DFT results

Si(100)-(2×1), with one H on each dimer atom, then modified (added HCl: 2.5 per nm²), recoil ejection of H from the surface, kick along the outward normal to the H atom, which has 1 H-Si bond to the surface and lies 0.32 Å below the highest atom, 1.18 nm² cell at 0 K by r2SCAN meta-GGA (remark: this method missed its lab check on differences between elements' cohesive energies) → energy to remove a neutral H atom to infinity without relaxation 3.72 eV